Calculations on the (001) surface of C2H2AgClN2S2 (P212121) (ending in S over Ag, from the bulk band edges) with HSE06 yield an ionization potential of 6.53 eV.
Calculations on the (001) surface of HfZr2N (Cmc21) (ending in half a plane of N over HfZr and, on the other side, ending in half a plane of N over Zr) with r²SCAN yield a mean surface energy of 2.20 J/m² and a mean tensile surface stress averaged over directions of 1.0 N/m.
With r2SCAN with HSE06 band edges, we obtain for Ni on the Hf site in baddeleyite-type HfO2 a transition level above valence band (-2/-4) of 5.35 eV and a transition level below conduction band (-2/-4) of 0.33 eV.
With r2SCAN+rVV10 with HSE06 band edges, we obtain for a missing Zr atom in Se3Zr (P21/m) (under the most favorable growth conditions for the defect) a formation energy with Fermi level at valence band top (charge -1) of 3.39 eV, a formation energy with Fermi level at valence band top (charge -2) of 4.06 eV, a formation energy with Fermi level at valence band top (charge -3) of 5.38 eV and a formation energy with Fermi level at valence band top (charge -4) of 7.13 eV.
With r²SCAN, we obtain for a disordered solid solution of (LuxIn1−x)2Si2O7 (x = 0.65) (C2/m) a mixing energy of 3.5 meV/atom, an interaction parameter of 0.085 eV per shared site, a density of 5.82 g/cm³ and a volume above Vegard's law of 0.0 %.
Calculations on ordered AgInSe0.5S1.5 (C2) with r2SCAN+rVV10 yield an energy above hull of 7 meV/atom, a cohesive energy of 3.48 eV/atom and a density of 5.15 g/cm³.
With r²SCAN, we obtain for the Fe6Ge2Si (10-10) surface (P-62m) (Fe termination above Ge) a tensile surface stress averaged over directions of 2.9 N/m.
With r2SCAN with HSE06 band edges, we obtain for a missing O atom in O8SnTi3 (Immm) (crystallographic site 4i, (x, y, z) = (0, 0, 0.31)) (remark: further charges may be stable; By its imaginary polar vibration the perfect crystal would distort at 0 K, and these numbers are for the undistorted form) an emission width at 300 K (hole capture at charge +1) of 0.52 eV.